As measured, W0.5Mo0.5S2 (alloy, P63/mmc) has a smallest direct gap of 1.86 eV (300 K, A exciton transition energy, exciton binding not added). DFT-LDA gives ordered W0.5Mo0.5S2 in Pm, #6 a calculated lowest direct band-gap energy E_dir of 1.557 eV.